Pb₄Mg₂Nb₃SbO₂₀ (Cm)
functional: r²SCAN
density: 7.09 g/cm³
energy above competing phases: 42 meV/atom
cohesive energy: 5.07 eV/atom

Ag₈In₈AsTe₇S₇At (P1)
functional: r²SCAN
net moment: 0.00 μB per atom

ThNF (R-3m)
functional: r²SCAN+rVV10
shear modulus: 61 GPa
Young's modulus: 158 GPa

CaCoRuSi₂ (P4/nmm)
functional: r²SCAN
volume: 16.0 Å³ per atom